DFT results

- Sm(SeO3)Cl (space group Pnma), point defect C_O, 4c position, (x, y, z) = (0.25, 0.25, 0.81), μi fixed by equilibrium with the crystal's decomposition products: r²SCAN with HSE06 band edges (remark: further charges may be stable) formation energy for EF in the middle of the band gap 5.63 eV